Simulation summary

When VBaLiS4 in I222 is calculated with GGA-PBE, the theoretical lowest direct bandgap is 1.33 eV.

When ScAgSe2 in R-3m (nonmagnetic calculation) is calculated with r2SCAN+rVV10, the heat of formation is -1.19 eV/atom.

When delafossite AgLuO2 in R-3m is calculated with r2SCANh, the theoretical lowest direct bandgap is 4.22 eV and the D_calc is 8.39 g/cc.

When Rb2Mn2O11Se2 in R3 is calculated with r2SCAN+U, the largest local moment is 2.56 μB, the saturation magnetisation μ_0M_s is 0.00 T and the energy gain of the FM state over the most stable alternative spin configuration is -109 meV per magnetic atom.